Simulation summary

NaLi3CrSbO6 (C2) was studied in r2SCAN+U, where its cell volume per atom equals 9.8 Å³ per atom.
Within r2SCAN meta-GGA, Ca3Ge4Rh4 (Immm, orthorhombic) is found to have a cell volume per atom of 19.5 Å³ per atom.
Within r2SCAN meta-GGA, Zr4Zn2In5 (P2/m) is found to have a cell volume per atom of 20.9 Å³ per atom.
C4H2N2NiO5S (P21, monoclinic) was studied in r2SCAN+rVV10, where its cell volume per atom equals 10.7 Å³ per atom.
CaIr2Zn9 (I41/amd, tetragonal) was studied in r2SCAN meta-GGA, where its cell volume per atom equals 15.7 Å³ per atom.
Sn2Sr (P63mc, hexagonal) was studied in r2SCAN meta-GGA, where its cell volume per atom equals 33.9 Å³ per atom.
MnPtZn4 (P21/m, monoclinic) was studied in r2SCAN meta-GGA, where its cell volume per atom equals 14.0 Å³ per atom.
Li3TcH6 (Pnnm) was studied in r2SCAN meta-GGA, where its cell volume per atom equals 7.2 Å³ per atom.
Within r2SCAN+U, CuMnV4O12 (C2) is found to have a cell volume per atom of 13.4 Å³ per atom.
C30H24Cl6N4O8Zn2 (P-1, triclinic) was studied in r2SCAN+rVV10, where its cell volume per atom equals 11.1 Å³ per atom.
Within r2SCAN meta-GGA, Au3Ni (I4/mmm, tetragonal) is found to have a cell volume per atom of 15.8 Å³ per atom.
Ag2Br6CaNa2 (C2/m, monoclinic) was studied in r2SCAN+rVV10, where its cell volume per atom equals 26.8 Å³ per atom.